CuGeYb in P63/mmc was studied in r2SCAN, where its largest spin moment within a sphere equals 0.37 μB and its best other order less best altermagnet equals -0.5 meV per magnetic atom.
Within GW (G0W0@r2SCAN), Ba3Bi2O6 in I4/mmm is found to have a computed band gap of 1.47 eV.
Within r2SCAN, B6Co2Pr5 in R-3m is found to have a mean Bader basin volume (Pr) of 26.0 Å³, a mean Bader basin volume (Co) of 16.0 Å³ and a mean Bader basin volume (B) of 8.7 Å³.
rhombohedral NdOF in R-3m was studied in r2SCAN shifted to the HSE06 gap, where its refractive index at 589 nm (across c) equals 1.84 and its refractive index at 589 nm (along c) equals 1.81. Experiment gives NdOF (phase not stated) a refractive index of 1.82 (at 589 nm).
Y2MgIr3Ge4 in P-4m2 was studied in r2SCAN, where its electrons per atom (filled shells, Y 4d) equals 2.1, its band centre from the Fermi level (filled shells, Y 4d) equals -2.58 eV, its electrons per atom (filled shells, Ir 5d) equals 8.2, its band centre from the Fermi level (filled shells, Ir 5d) equals -3.00 eV, its electrons per atom (filled shells, Ge 4s) equals 1.4 and its band centre from the Fermi level (filled shells, Ge 4s) equals -9.46 eV.
Within r2SCAN+U+rVV10, Cl17PW6 in C2 is found to have an elastic constant (C46) of 1.9 GPa.
Within r2SCAN, Na2Li2TcO4 in C2/m is found to have a mean Bader basin volume (Na) of 8.8 Å³, a mean Bader basin volume (Li) of 2.9 Å³, a mean Bader basin volume (Tc) of 11.1 Å³ and a mean Bader basin volume (O) of 16.5 Å³.
Cs2GdNaSb2 in Ibam was studied in r2SCAN+rVV10, where its volume equals 41.7 Å³ per atom.